[r²SCAN] manganese gallate (MnGa2O4) (C2/m), (010) facet, 4.5 Å slab (remark: not the ground state): E_vac − E_VBM = 4.34 eV
[HSEsol] (100) MnAuAg surface (I4mm), 8.3 Å slab: work function φ = 4.13 eV
[PBEsol] YRu2Ga2C (P4/mmm), neutral Y-on-Ru antisite, 24-atom cell, from the pure elements: E_f = 2.10 eV
[r²SCAN] Pd4Au2Ag (P1), neutral H_i defect, 28 atoms/cell: largest displacement of a host atom = 0.083 angstrom
[HSE06] (010) CrIr5 surface (Cmmm), 11.4 Å slab (remark: doubtful: it includes the strain energy of another functional's geometry): surface energy = 3.18 J m⁻²
[rMS-RPBEl] (010) La2NiGaSi2 surface (Imm2), 8.4 Å slab: work function φ = 2.99 eV
[r2SCAN+SOC] (010) Ru3CuAl8 surface (Immm), 4.2 Å slab (remark: doubtful: it includes the strain energy of another functional's geometry): surface energy = 1.74 J m⁻²
[PBEsol] Co3PtAl4 (Im-3m): formation energy referenced to the Pm-3m phases of CoAl and PtAl = 35.28 meV/atom, ν (Hill average) = 0.315, longitudinal sound velocity vl (polycrystalline) = 6.031 km s⁻¹, aggregate shear-wave velocity VS = 3.136 km s⁻¹, Debye characteristic temperature from elastic data = 454.5 K
[HSE06] La2Y2Zn3Ga (R3m): bulk modulus B0 = 55 GPa
[SCAN+rVV10] L12 Pd3Sn, Rh_Sn defect, 1-in-8 replacement (remark: doubtful: the moment doesn't fit the electron count, so bands are partly filled on this k-mesh): calculated energy gap between occupied and unoccupied states = 0.000 eV
[PBEsol+DMFT] BaSrCo4P8 (P4/mmm): largest persistent d-electron local moment in the paramagnet = 0.182 μB, largest instantaneous d-electron local moment = 1.355 μB, quasiparticle mass enhancement 1/Z = 1.274
[LDA] Ru2CoAl2 (I4/mmm): elastic stiffness coefficient c13 = 161.8 GPa, elastic stiffness coefficient c33 = 278.3 GPa, elastic stiffness coefficient c44 = 166.4 GPa, maximum local spin moment = 1.746 μB, E_MCA (positive: easy axis, negative: easy plane) = 0.017 meV/atom, MAE density (easy axis if positive) = 0.220 MJ/m³
[LDA] (11-20) Cd3ZnSTe3 surface (R3m), 6.6 Å slab: E_vac − E_VBM = 5.61 eV
[HSE06] Ba3Ti2PbO9 (P-3m1), neutral Ba_i defect, 30 atoms/cell: largest displacement of a host atom = 0.855 angstrom
[r2SCAN+D3(BJ)] Pt3In2 (P6_3/mmc), Ga_Pt defect, 1-in-24 replacement (remark: doubtful: it includes the strain energy of another functional's geometry): substitution energy E_sub = 0.57 eV
[PBEsol] Pt4Ni5, (100) film, about 8 Å thick ({110} on the underlying cubic axes), with Co for the outermost Ni: work function φ = 4.80 eV
[HSE06] L12 AuCu3, Mn_Cu defect, 1-in-24 replacement: density of states within about 0.4 eV of the Fermi energy = 0.244 states/eV per atom, spin polarization around the Fermi energy = -2.95 %, total spin moment ms of the cell = 4.719 μB, maximum local spin moment = 4.467 μB
[r²SCAN] iron digermanide (FeGe2) (I4/mcm), Li_Ge defect, 1-in-16 replacement: density of states within about 0.4 eV of the Fermi energy = 0.404 states/eV per atom, spin polarization around the Fermi energy = -12.32 %, total spin moment ms of the cell = 14.1 μB, maximum local spin moment = 2.167 μB
[r²SCAN] MnFe6CoB4 (Cmm2), neutral C_i defect, 36 atoms/cell: largest displacement of a host atom = 0.371 angstrom
[LDA] (110) Ni2AgAl3 surface (P4/mmm), 10.2 Å slab: work function φ = 4.69 eV
[SevenNet-0 (machine-learned potential)] Au5In8Sb2 (Cm), neutral In vacancy (site 3 of 8), 45-atom cell, from the pure elements: E_f = 0.39 eV
[HSE06] Zr2Ge (P4/nmm): density of states within about 0.2 eV of the Fermi energy = 0.542 states/eV per atom
[HSE06+D3] RhClI2 (C2/m): calculated band-gap energy = 2.02 eV
[LDA] 4H-lead(II) iodide (P6_3mc), 2D sheet, 1-layer-thick film: CBM depth below vacuum = 4.21 eV